## PtAl₂ (Fm3̄m, No. 225), fluorite-type structure, under a constant hydrostatic tension of 2 GPa, in tension along [111], other stresses relaxed, stress and strain counted from the hydrostatic state
DFT-r2SCAN results
remark: past the first instability in r2SCAN
lowest phonon frequency at 17.5% tensile strain (small-supercell wavevectors, translational modes excluded, negative if imaginary): -0.27 THz
lowest phonon frequency at 20% tensile strain (small-supercell wavevectors, translational modes excluded, negative if imaginary): -1.70 THz
lowest phonon frequency at 22.5% tensile strain (small-supercell wavevectors, translational modes excluded, negative if imaginary): -2.45 THz
lowest phonon frequency at 25% tensile strain (small-supercell wavevectors, translational modes excluded, negative if imaginary): -2.86 THz